Simulation summary

According to r2SCAN+rVV10, one Ne atom in LaAlO3 (amorphous) (min.-energy site, 1 cell, d(center–nearest atom) = 2.56 Å in pristine glass, min. contact d(Ne···O) = 2.64 Å) (remark: not checked against measurements; a learned potential made the glass) has a binding energy of the dissolved species in the host (free gas as zero, negative if bound) of 0.26 eV and a ZPE correction to E_sol of 0.03 eV.
According to HSE06 ΔSCF on r2SCAN+rVV10 geometries, an Al atom (in AlCl2; bonded to 2 Cl, and to 2 O of the surface) of reacted AlCl3 (split into AlCl2 (on O) and CH3Cl (with CH3 from the slab, with no bond to the surface)) on (101) surface of α-cristobalite SiO2 with OCH3 at a coverage of 4.9 nm⁻² (coverage 0.61 × 10¹⁴ cm⁻²) (remark: not checked against measurements; other products may be lower) has a XPS chemical shift of Al 2p3/2 vs. Al bonded to 3 Cl in AlCl3(g) of -2.88 eV.
At the HSE06 on r2SCAN geometries level, an O atom (neighbours Ga at 1.96 Å (which has 5 O), In at 2.03 Å (4 O), In at 2.16 Å (5 O); 2.79 Å from the defect) at an O vacancy holding one H (charge +1; as H on metal; the missing O was bonded to 1 In and 2 Ga; nearest metals Ga at 1.9 Å, Ga at 1.9 Å, In at 2.4 Å, In at 3.4 Å and Ga at 3.5 Å) in amorphous In-Ga oxide (In:Ga = 1:1) (remark: such values missed their lab check; a learned potential made the glass) shows a ¹⁷O quadrupolar coupling constant C_Q of 6.31 MHz and a quadrupole asymmetry parameter η of 0.42.
At the CCSD(T)//ωB97X-D3(BJ) level, the gas-phase ligand exchange TaCl5 + GeH4 → TaHCl4 + GeH3Cl (remark: not checked against measurements) shows an enthalpy of reaction at 298 K of 57.1 kJ mol⁻¹.
At the HISS level, C interstitial near the 4H-SiC(11-20)/nitrided SiO2 interface (2.3 Å into the 4H-SiC from interface 2, bonded to 1 C + 1 N + 1 Si at charge +2, bonded to 4 Si at charge -1, Fermi level at the VBM of 4H-SiC, against graphite) (remark: one site in one model; the defect moves or rebonds away from this site; its depth differs with its charge; not checked against measurements) shows an E^f (q = -1) of 7.79 eV.
At the LAK on r2SCAN geometries level, an O atom (bonded to 1 In and 2 Ga; to 2 In and 1 Ga without the defect; 2.40 Å from the defect) at interstitial H (charge -1; as H on metal; nearest metals Zn at 1.7 Å, Ga at 2.0 Å, In at 2.2 Å, In at 2.3 Å and Zn at 2.9 Å) in a-In–Ga–Zn–O with cation ratio In:Ga:Zn = 2:3:1 (remark: such values missed their lab check; a learned potential made the glass; usually not the lowest form at this charge) shows a ¹⁷O quadrupolar coupling constant C_Q of -3.73 MHz.
At the PBE0-D3(BJ)//ωB97X-D3(BJ) level, the gas-phase dissociative ionization e⁻ + V(tBu)Cl3 → V(tBu)Cl2⁺ + Cl + 2 e⁻ (remark: not checked against measurements) shows a minimum energy thermochemically required for the reaction at 0 K of 11.22 eV.
According to DD-RSH-CAM, Au on the Sb site in rhombohedral Sb2Te3 (space group R-3m, no. 166) (remark: this charge state isn't settled) has a closest gold–tellurium distance, charge state -2 of 2.68 angstrom and an Au off-site displacement, q = -2 of 1.23 angstrom.
According to DFT-HSE06, W on Mg's site in MgZnSe2 (space group P-4m2) (an ordered alloy) (remark: spin-orbit coupling matters here, and is left out; less sure for a partly filled d or f shell; the host's gap may be too narrow) has an ε(2+/1+) − E_v of 1.44 eV, an E_c − ε(2+/1+) of 1.50 eV, an ε(1+/0) − E_v of 2.15 eV and an E_c − ε(1+/0) of 0.79 eV.
At the CCSD(T)//ωB97X-D3(BJ) level, the MoCl5 + Cl⁻ channel of DEA to gaseous MoCl6 (remark: not checked against measurements; some of this molecule's thresholds have a large triples correction) shows a minimum energy thermochemically required for the reaction at 0 K of -2.25 eV.
At the r2SCAN+rVV10 level, the band of the C-O stretch of CO bonded to W (2 modes per cell) at the reacting site after the step W(CO)6 → W(CO)5* + CO* on pristine Mo(110) slab (1.1 nm² per periodic cell) (remark: such values missed their lab check in r2SCAN+rVV10; the product may have lower forms) shows a minimum harmonic wavenumber among the band's modes of 2060 cm-1 and a maximum harmonic wavenumber among the band's modes of 2093 cm-1.
According to DFT-HSE06, Ti on Hf's site next to interstitial H in HfO2 (space group Pca21) (charge -3, spin 1, about C1 symmetry, nucleus: Ti with 7 O at 2.18 to 2.41 Å, part of the defect and with the most spin) (remark: transition-metal guests' couplings missed their lab check; much of the isotropic part may be the PAW potential's error; the electron may be partly the host's own; the orbital term is left out, and may be large) has a principal titanium-47 hyperfine parameter closest to zero of 37.8 MHz, a ⁴⁷Ti principal hyperfine coupling constant (intermediate in magnitude) of 42.4 MHz, a largest-magnitude principal value of the ⁴⁷Ti hyperfine tensor of 45.3 MHz and a core-polarization contribution to the ⁴⁷Ti isotropic hyperfine coupling of 52.0 MHz.